Simulation summary

TaVN (space group P3m1), (11-20) surface, 4.5 Å film; PET-OMat-S (machine-learned potential); surface energy γ: 2.7 J m-2
K2TeSe3 (space group P21/c), (001) surface, 12.5 Å film; hybrid DFT (HSE06); surface energy γ: 0.1 J m-2
ordered LaGa$_{0.8}$Al$_{0.2}$ (space group No. 123), (101) slab, d$_{slab}$ = 10.9 Å; DFT-PBEsol; surface energy γ: 1.2 J m-2
TiBi$_{2}$ (space group No. 140), (101) slab, d$_{slab}$ = 11.2 Å; DFT (r2SCAN); surface energy γ: 0.7 J m-2
AuNiSb (space group No. 216), (110) slab, d$_{slab}$ = 6.4 Å; DFT-PBEsol; surface energy γ: 1.0 J m-2
CaHgO$_{2}$ (space group No. 194), (11-20) slab, d$_{slab}$ = 3.6 Å; r2SCAN+D3(BJ)-ATM; surface energy γ: 0.7 J m-2
W$_{2}$TiVO$_{8}$ (space group No. 44), (100) slab, d$_{slab}$ = 10.1 Å; AM05 (remark: doubtful: it includes the strain energy of another functional's geometry); surface energy γ: 0.9 J m-2
Mg$_{6}$AgAl (space group No. 139), (100) slab, d$_{slab}$ = 4.5 Å; DFT-PBEsol; surface energy γ: 0.8 J m-2
Zr$_{6}$MoAg (space group No. 12), (100) slab, d$_{slab}$ = 11.6 Å; DFT (LDA) (remark: doubtful: it includes the strain energy of another functional's geometry); surface energy γ: 1.8 J m-2
CsRbIn$_{2}$O$_{2}$ (space group No. 8), (010) slab, d$_{slab}$ = 3.6 Å; hybrid DFT (HSE06) (remark: doubtful: the cells may differ in a second way, such as a distortion that only some of them made, so their differences needn't come from the stated change); surface energy γ: 0.2 J m-2
Co$_{3}$Pd$_{2}$Ni$_{3}$ (space group No. 160), (11-20) slab, d$_{slab}$ = 3.8 Å; r2SCAN+rVV10 (remark: doubtful: it includes the strain energy of another functional's geometry); surface energy γ: 2.4 J m-2
Pd$_{5}$In$_{2}$Ge (space group No. 55), (100) slab, d$_{slab}$ = 11.2 Å; hybrid DFT (HSE06) (remark: doubtful: it includes the strain energy of another functional's geometry); surface energy γ: 1.0 J m-2
Ba$_{2}$GaSn$_{6}$ (space group No. 225), (110) slab, d$_{slab}$ = 10.8 Å; PET-OMAD-S (machine-learned potential) (remark: doubtful: the cell's symmetry or starting geometry may have kept it from a lower structure); surface energy γ: 0.4 J m-2
Sc6GeS5 (space group C2/m), (010) surface, 16.5 Å film; DFT-PBEsol; surface energy γ: 1.2 J m-2
Ta$_{2}$W$_{3}$Mo$_{2}$ (space group No. 166), (10-11) slab, d$_{slab}$ = 11.4 Å; hybrid DFT (HSE06) (remark: doubtful: it includes the strain energy of another functional's geometry); surface energy γ: 3.7 J m-2
PtK₂RbO₄(100) surface (space group I4̄m2), 6.3 Å thick film; hybrid DFT (HSE06) (remark: doubtful: it includes the strain energy of another functional's geometry); surface energy γ: 0.4 J m-2